Simulation summary

Within PBEsol ΔSCF on r2SCAN+rVV10 geometries, a surface W atom (bonded to H and 10 W, and to C of the adsorbate; level with the adsorbate-free surface's top heavy atom) beside intact adsorbed Hf(NEtMe)4 on bare (110)-oriented tungsten surface (0.67 nm⁻² coverage) (remark: its lab check passed, but had no case like this) is found to have a core-level W 4f7/2 binding energy (from the Fermi level, calibrated to one measured line) of 31.18 eV and a core-level W 4f7/2 binding-energy shift (relative to the substrate's own line) of -0.21 eV.